Simulation summary

| compound | method | remark | result |
|---|---|---|---|
| film of cubic YIr2(110) on cubic CoSi2(110) | r2SCAN+rVV10 | - | work of separation (WoS) 4.78 J m-2; shortest nearest-neighbour distance across the interface 2.35 Å; work function difference (YIr2 minus CoSi2) -0.485 eV |
| Cu(Na) alloy at 750 K | DFT-r2SCAN | - | ΔG_seg at grain boundaries -0.743 eV; segregation energy at the most favorable site -0.889 eV; ΔV per solute atom 7.10 Å^3 |
| Pm-3n W(100) on P4/mbm Hf3Ge2(100) | r2SCAN+rVV10 | - | work of separation (WoS) 4.75 J m-2; shortest nearest-neighbour distance across the interface 2.52 Å; work function difference (W minus Hf3Ge2) 1.65 eV |
| film of hexagonal Nb2AlC(0001) on orthorhombic SiSe2(100) | r2SCAN+rVV10 | - | shortest nearest-neighbour distance across the interface 2.49 Å; interface dipole -0.220 eV |
| film of NaCl-type InTe(110) on chalcopyrite CuAlTe2(110) | r2SCAN+rVV10 | this method failed a lab check: work of separation | work of separation (WoS) 0.671 J m-2 |
| Fm-3m La(111) on Fm-3m Al(111) | r2SCAN+rVV10 | - | work of separation (WoS) 2.23 J m-2; shortest nearest-neighbour distance across the interface 2.90 Å; work function difference (La minus Al) -0.743 eV |
| film of face-centered cubic Pd(100) on monoclinic PbTi3O7(001), lattice match 4 | r2SCAN+rVV10 | - | shortest nearest-neighbour distance across the interface 2.08 Å; interface dipole 1.11 eV |
| Pm-3m TlCl(110) on I-42d CuGaS2(101), fit 2 | r2SCAN+rVV10 with HSE06 band edges | - | valence-band offset (TlCl minus CuGaS2) -1.58 eV; conduction-band offset (TlCl minus CuGaS2) -1.50 eV |